Calculated properties

r2SCAN run on amorphous InGaZnO4 quenched at 3 K/ps, O atom (bonded to 1 In, 1 Ga and 2 Zn; 2.93 Å from the defect) at an O vacancy (charge 0; the missing O was bonded to 1 In, 1 Ga and 1 Zn; nearest metals Ga at 1.6 Å, Zn at 1.6 Å, In at 1.9 Å, Ga at 3.5 Å and Ga at 3.6 Å) (remark: not checked against measurements; a learned potential made the glass; with the core hole its sign may differ) finished: initial-state O 1s binding-energy shift (relative to its element's mean in the defect-free film) = 0.47 eV, initial-state O 1s binding-energy shift (relative to the same atom without the defect) = 0.01 eV
PBEsol run on OH-terminated α-cristobalite SiO2(101) with 4.9 single Si-OH groups per nm², band of the antisymmetric N-C stretch of CH3 bonded to N (mixed with the rock of CH3 bonded to N; the 2nd highest in wavenumber of 3 such; one mode per cell) at the reacting site after the step Hf-O-H* + SiH(NMe2)3 → Hf-O-SiH(NMe2)2* + HNMe2 (earlier: HfCl4 binds at O-H and loses Cl as HCl, then H2O replaces the grafted group's Cl with OH, releasing HCl (three times)), cell area 1.6 nm² (remark: the product may have lower forms) finished: mean length of the stretching bonds = 1.469 Å